DFT results

DFT-PBEsol gives a neutral Si interstitial in Ba3Fe3Si2TaO14 (P321) (46-atom cell) (remark: not the ground state) a M_tot per cell of 26 Bohr magnetons and a largest atomic spin magnetic moment of 3.523 Bohr magnetons. DFT (r2SCAN) predicts that a film with its surfaces parallel to the (100) planes of KGeF3 (≈14-Å-thick layer with the outermost K substituted by Na, indices in the ordered crystal's lattice basis) has an electron affinity (EA) of 2.34 eV. r²SCAN+D3(BJ) predicts that GeP (germanium phosphide) (R3m) has a heat of formation of -0.01 eV per atom. Experimentally, GeP (C2/m) has a formation enthalpy of -21 kJ/mol, or -0.11 eV/atom (298.15 K). mBEEF gives Co7Cu3 (P-6m2) (remark: doubtful: it includes the strain energy of another functional's geometry) a heat of formation of 0.05 eV per atom. DFT-PBEsol predicts that RbMgSbBr6 (P312) has an elastic tensor component C33 of 11.47 GPa, an elastic tensor component C44 of 5.44 GPa, a Poisson's ratio (Voigt–Reuss–Hill average) of 0.328, an aggregate compressional wave velocity V_P of 2.324 km/s, an aggregate shear-wave velocity V_S of 1.176 km/s and a Debye temperature from elastic constants of 118.5 K. HISS gives the (100) surface of WCrB (Immm) (7.6 Å film) an electron work function of 4.35 eV. MACE-MPA-0 (machine-learned potential) predicts that Sr3Co2RhIr3Ge6 (F222) has a compression modulus of 76 GPa. DFT-PBEsol predicts that ZrPdIn2 (Cmcm) has a heat of formation of -0.45 eV per atom.